Simulation summary

hydroxylated bixbyite In2O3(111) slab carrying 3.4 bridge-bonded OH per nm², band of the symmetric Mo-O stretch of O bonded to In and Mo (one mode per cell) at the reacting site after the step O-H* + MoO2Cl2 → O-MoO2Cl* + HCl, 1.8 nm² surface cell / r²SCAN+rVV10 (remark: such values missed their lab check in r2SCAN+rVV10; the product may have lower forms) / harmonic wavenumber: 967 cm-1 / harmonic wavenumber with D in place of H: 967 cm-1
gas-phase protolysis TaH2Cp2I + HI → TaHCp2I2 + H2 / transition-state theory with Eckart tunneling on PBE0-D3(BJ)//ωB97X-D3(BJ) (remark: the same calculation in ωB97M-V missed its lab check on rates) / log10 of the rate constant in cm³ molecule⁻¹ s⁻¹ (100 °C, high-pressure limit): -17.0 / log10 of the rate constant in cm³ molecule⁻¹ s⁻¹ (200 °C, high-pressure limit): -16.1 / log10 of the rate constant in cm³ molecule⁻¹ s⁻¹ (300 °C, high-pressure limit): -15.5 / log10 of the rate constant in cm³ molecule⁻¹ s⁻¹ (400 °C, high-pressure limit): -15.1
bare TiO2 anatase (101) surface, surface Ti atom (bonded to 5 O, and to Cl of the adsorbate; 0.6 Å below the adsorbate-free surface's top heavy atom) beside reacted SiCl4 (split into Cl3Si (on O and Ti) and Cl (on Ti)), surface coverage 0.86 nm⁻² / r²SCAN ΔSCF on r²SCAN+rVV10 geometries (remark: its lab check passed, but had no case like this; other products may be lower; less sure for a transition metal in a compound) / core-level Ti 2p3/2 binding-energy shift (relative to the substrate's own line): 0.17 eV / initial-state part of the Ti 2p3/2 shift (relative to the substrate's own line): 0.16 eV / final-state (screening) part of the Ti 2p3/2 shift (relative to the substrate's own line): 0.01 eV
gaseous W(CH3CH2O)Cl4 / ωB97X-D3(BJ) / dipole moment: 4.71 D
H-covered InP(110) at a coverage of 10.9 H atoms/nm², starting from the clean surface, 1.47 nm² supercell / r²SCAN+rVV10 (remark: a rebuilt layer, which a real surface needn't reach) / mean Bader charge after the modification (surface In bonded to 1 H of the added atoms): 0.85 e
α-cristobalite SiO2(101) with 4.9 single silanols per nm², one impact of a neutral 50 eV Ar atom, incident along the normal, aimed at a point 0.1 Å from the highest Si atom, on a line that passes 0.87 Å from O at the top and 1.68 Å from H 0.1 Å above the top, slab at 0 K, depths below the host's highest atom, negative above it / r²SCAN molecular dynamics (remark: one trajectory, not a mean) / kinetic energy of the slab (at 201.2 fs): 9.97 eV / kinetic energy of the slab (at 281.8 fs): 8.77 eV
AlSb, Ir-on-Al substitution / r²SCAN+rVV10 with HSE06 band edges (remark: spin-orbit coupling matters here, and is left out; less sure for a partly filled d or f shell) / transition level above valence band (+1/0): 0.64 eV / transition level below conduction band (+1/0): 1.12 eV / transition level above valence band (0/-1): 1.04 eV / transition level below conduction band (0/-1): 0.72 eV / transition level above valence band (-1/-2): 1.46 eV / transition level below conduction band (-1/-2): 0.30 eV
clean AlN(0001)-2×2 with Al adatoms, neutral P atom on N's site, 1.00 nm² cell / HSE06-D3(BJ)//r²SCAN+rVV10 (remark: its k-points omit Γ, so the gap may be too wide) / computed gap of the thin slab with its surface states (with P in the second atomic layer): 1.52 eV / highest occupied level of the slab (with P in the second atomic layer, relative to vacuum): -4.33 eV / lowest unoccupied level of the slab (with P in the second atomic layer, relative to vacuum): -2.80 eV
substitutional carbon (C_O) with additional hydrogen near the a-Al2O3/a-InGaZnO4 heterointerface, 0.1 angstroms inside the InGaZnO4 (amorphous) from interface 2 / r2SCAN (remark: one site in one model; includes a wider rearrangement of the stack; an unsure charge correction; its depth differs with its charge; the passivant doesn't stay bonded at the defect; not checked against measurements) / binding energy (positive if bound) relative to interstitial H 4.7 Å into the amorphous InGaZnO4 (Fermi level at the VBM of amorphous InGaZnO4): -0.64 eV / binding energy (positive if bound) relative to interstitial H 4.7 Å into the amorphous InGaZnO4 (Fermi level at mid-gap of amorphous InGaZnO4): -0.64 eV / binding energy (positive if bound) relative to interstitial H 4.7 Å into the amorphous InGaZnO4 (Fermi level at the CBM of amorphous InGaZnO4): -0.64 eV
amorphous Ga-Zn oxide (Ga:Zn = 1:2), O atom (of a hydroxyl; neighbours Ga at 1.94 Å (which has 3 O), Ga at 1.99 Å (5 O); H at 0.974 Å; 0.97 Å from the defect) at interstitial H (charge -1; as a hydroxyl; nearest metals Ga at 2.3 Å, Ga at 2.5 Å, Ga at 2.5 Å, Zn at 3.0 Å and Zn at 3.5 Å) / r2SCAN (remark: not checked against measurements; a learned potential made the glass; metals trap two of the electrons, and in HSE06 such forms are almost never as stable as charge +1; without the cell's charged background, about 0.2 eV higher per unit of positive charge; with the core hole its sign may differ) / initial-state O 1s binding-energy shift (relative to its element's mean in the defect-free film): 0.04 eV / initial-state O 1s binding-energy shift (relative to the same atom without the defect): 0.61 eV
SiH3SiH2 adsorbed on Si-terminated tetragonal MoSi2(112) precovered with 5.6 I per nm², 1.24 nm² cell / rev-vdW-DF2 (remark: the surface itself rearranges; the layer rearranges into a higher form than its reference, and a lower one may exist; the search may have missed a lower arrangement of the layer) / shortest bond from adsorbate Si to surface Si: 2.39 Å / longest Si-H bond length within the adsorbate: 1.50 Å / Si-Si bond length within the adsorbate: 2.35 Å
amorphous oxide of In and Ga in the atomic ratio 2:1, O atom (neighbours Ga at 1.88 Å (which has 5 O), Ga at 2.04 Å (5 O), In at 2.15 Å (6 O); 2.49 Å from the defect) at an O vacancy (charge 0; the missing O was bonded to 1 In and 2 Ga; nearest metals Ga at 2.0 Å, In at 2.1 Å, Ga at 2.3 Å, In at 2.4 Å and In at 3.2 Å), spectrum broadened by 1 eV, photon energies calibrated using the experimental ZnO peak / LAK with a full core hole on r²SCAN geometries (remark: such values missed their lab check; a learned potential made the glass) / onset of the O K-edge absorption (where the cross-section reaches 0.25 Mb): 531.58 eV / centroid of the O K-edge absorption (over 528 to 548 eV): 538.73 eV / peak energy of the O K-edge absorption (1st of 3 peaks): 533.4 eV / peak energy of the O K-edge absorption (2nd of 3 peaks): 539.0 eV / peak energy of the O K-edge absorption (3rd of 3 peaks): 540.8 eV
P at the Σ9 (114)[1-10] symmetric tilt grain boundary in bcc W, interstitial, 1.17 solute atoms per nm² / PBEsol + Landauer transport (remark: the same calculation in r2SCAN missed its lab check on pure metals' clean boundaries; may not be converged) / specific resistance added to the clean boundary's: 0.090 fΩ m² / specific resistance: 1.32 fΩ m² / mean electron reflection probability: 55.7 % / Landauer conductance per area: 0.4225 ×10¹⁵ S/m²
hydroxyl-terminated alpha-Al2O3(0001) with 5.1 terminal and 5.1 bridging OH groups per square nanometer, C atom (bonded to H and 2 C; one of 3 alike) of intact adsorbed pyridine, surface coverage 0.73 nm⁻² / PBEsol ΔSCF on r²SCAN+rVV10 geometries (remark: not checked against measurements; a bond of the surface opens) / core-level C 1s binding-energy shift (relative to C bonded to H and 2 C in gaseous pyridine, a mean over 3 such atoms): 0.48 eV
amorphous oxide of In and Zn in the atomic ratio 1:1, O atom (neighbours In at 2.05 Å (which has 4 O), In at 2.06 Å (5 O), In at 2.15 Å (6 O); 3.3 Å from the defect) at an O vacancy (charge +2; the missing O was bonded to 4 In; nearest metals In at 2.3 Å, In at 2.5 Å, In at 2.7 Å, In at 2.8 Å and Zn at 3.1 Å), spectrum broadened by 1 eV, photon energies calibrated using the experimental ZnO peak / r²SCAN with a full core hole (remark: not checked against measurements; a learned potential made the glass; includes a lasting rearrangement of the glass) / peak cross-section of the O K-edge absorption (1st of 4 peaks): 0.89 Mb / peak cross-section of the O K-edge absorption (2nd of 4 peaks): 0.67 Mb / peak cross-section of the O K-edge absorption (3rd of 4 peaks): 0.71 Mb / peak cross-section of the O K-edge absorption (4th of 4 peaks): 0.36 Mb
bare Cu2O(111) surface, N atom (in C5H8N2; bonded to 3 C; one of 2 alike) of reacted 1,3-dimethylimidazol-2-ylidene (turned into C5H8N2O (with O from the slab, with no bond to the surface)), surface coverage 0.81 nm⁻² / HSE06 ΔSCF on r²SCAN+rVV10 geometries (remark: its lab check passed, but had no case like this; another termination may be more stable; the surface is metastable, as it has a lower form; includes a rearrangement of the slab; other products may be lower; less sure, as electrons probably drifted into a level that the hole pulls down) / core-level N 1s binding energy (from the vacuum level of the adsorbate-free surface, calibrated to one measured line): 406.42 eV